Computed values

Calculations on the (110) surface of tetragonal Zr3Ge (P42/n, no. 86) with RPBE yield an adsorption energy of whole H2 in RPBE of -0.12 eV.
Calculations on the (210) surface of orthorhombic ZrCuGe (Pnma, no. 62) with RPBE yield an adsorption energy of whole H2 in RPBE of -0.20 eV.